Computed values

Crystal	Symmetry	Case	Method	Root-mean-square displacement of Cs along one axis at 298 K by PBEsol [Å]
Cd1 Cs1 Sb1	P-6m2	element: Cs	PBEsol, harmonic	0.168